Computed values

Calculations on a 2D slab of MgMn2O8 with HSE06 hybrid DFT yield an ionization potential of 9.40 eV. Calculations on a rhombohedral In2O3(0001) slab (7.3 Å slab) with HSE06 hybrid DFT yield an ionization potential of 7.23 eV. In the lab, In2O3 (Ia-3) shows an ionisation energy of 8.15 eV. Calculations on the (010) surface of CdZn3Se2Te2 (Cm) (10.5 Å film) with r2SCAN+D3(BJ) yield an ionization potential of 5.67 eV. Calculations on a Pb2SnSe3(100) slab (Cmmm) (9.1 Å slab) with SCAN+rVV10 yield an ionization potential of 4.27 eV. Calculations on the (010) surface of Y3Sc2AlN6 (C2/m) (4.9 Å film) with HSE06 hybrid DFT yield an ionization potential of 2.96 eV. Calculations on a Na2CN2(010) slab (C2/m) (9.9 Å slab) with GGA-PBEsol yield an ionization potential of 4.42 eV. With DFT-LDA, we obtain for the (010) surface of GaAl2Sb3 (Cc) (19.5 Å film) an ionization potential of 4.90 eV. Calculations on an Ag2TeS(100) slab (Cmc21) (4.4 Å slab) with r2SCAN meta-GGA yield an ionization potential of 5.15 eV. Calculations on a NdTlS2(11-20) slab (R-3m) (4.1 Å slab) with GGA-PBEsol yield an ionization potential of 4.45 eV. With GGA-PBEsol, we obtain for a MgInBr3(001) slab (Pnma) (15.1 Å slab) an ionization potential of 5.54 eV. Calculations on a BaCaCdAs2(100) slab (Cmc21) (8.8 Å slab) with r2SCAN+rVV10 yield an ionization potential of 3.87 eV. With HSE06 hybrid DFT, we obtain for the (100) surface of SrCaMgAsSb (Cmc21) (4.5 Å film) an ionization potential of 3.73 eV. With r2SCAN+D4, we obtain for a K2HSBr(010) slab (P21/m) (12.0 Å slab) an ionization potential of 5.01 eV. Calculations on an In2PSb(100) slab (C2) (10.9 Å slab) with r2SCAN meta-GGA yield an ionization potential of 4.99 eV. With DFT-LDA, we obtain for a SrO3(010) slab (Aea2) (12.9 Å slab) an ionization potential of 4.54 eV. With HISS, we obtain for a B5As3Sb2(100) slab (C2) (11.7 Å slab) an ionization potential of 5.91 eV. With GGA-PBEsol, we obtain for a Rb2CaZn2Se4(010) slab (C2/m) (6.2 Å slab) an ionization potential of 3.53 eV. With GAM, we obtain for a (010) surface slab of SrYAuSe3 (approximately 8 Å thick, indexed in the unit cell of the ordered structure) an ionization potential of 5.43 eV. With GGA-PBEsol, we obtain for a Ga5N2P3(100) slab (Imm2) (3.6 Å slab) an ionization potential of 5.80 eV. With GGA-PBEsol, we obtain for a MgSnCoF6(11-20) slab (P312) (8.0 Å slab) an ionization potential of 5.12 eV. With GGA-PBEsol, we obtain for a neutral Va_Se center (next to 2 Hf and 1 Sn) in a sheet of HfSn2S2Se4 (calculated in a cell of 27 atoms) an ionization potential of 5.71 eV. Calculations on a 2D slab of Bi2Sb2Ga2Te9 (C2/m) (1-layer-thick film) with r2SCAN+SOC yield an ionization potential of 4.98 eV. Calculations on a (100) film of Fe2O3 (about 10 Å thick, with Al for the outermost Fe) with r2SCAN meta-GGA (remark: doubtful) yield an ionization potential of 5.30 eV. With r2SCAN meta-GGA, we obtain for the (0001) surface of La2Se3 (R-3c) (6.5 Å film) an ionization potential of 4.52 eV. With HSE06 hybrid DFT, we obtain for a (110) surface slab of PbSbO2I (around 11 Å in thickness, indices relative to the ordered structure's axes, outermost I exchanged for Br) an ionization potential of 6.40 eV. Calculations on a Cs3Cl2Br(11-20) slab (P-3m1) (9.9 Å slab) with PBEsol+D3(BJ) yield an ionization potential of 5.26 eV. With MGGAC, we obtain for a LaTiO3(001) slab (C2/m) (5.8 Å slab) an ionization potential of 2.89 eV. Calculations on the (110) surface of Ca2AuN (Cmcm) (10.3 Å film) with DFT-LDA yield an ionization potential of 2.79 eV. Calculations on a K2HgSnSe4(100) slab (I-42m) (12.0 Å slab) with GGA-PBEsol yield an ionization potential of 5.62 eV. Calculations on a CdZnS2(010) slab (Pmc21) (13.8 Å slab) with BEEF-vdW yield an ionization potential of 6.13 eV. Calculations on a CdGaAsS(11-20) slab (R3m) (12.1 Å slab) with GGA-PBEsol yield an ionization potential of 5.41 eV. Calculations on a Na2Cu2ZrS4(001) slab (C2/m) (19.5 Å slab) with r2SCAN meta-GGA yield an ionization potential of 2.68 eV.